Calculated properties

DFT-HSE06 predicts that Na₂Mg₆(CO₃)₇ (space group P321, No. 150) has a magnetization M of 0.00 μB per atom.

DFT-r2SCAN gives NbWMn₆ (space group P4/nmm, No. 129) a magnetization M of 0.00 μB per atom.